* NiIn<sub>3</sub>(100) surface in P4<sub>2</sub>/mnm, thickness t = 16.9 Å: vdW-DF-cx work function 4.05 eV